Computed values

cubic V₆FeGe in Pm3̄ was studied in r²SCAN, where its formation energy equals -0.21 eV per atom.
Within r²SCAN, trigonal Hf₂Ni₃CuGa₂ in P3m1 is found to have a formation energy of -0.55 eV per atom.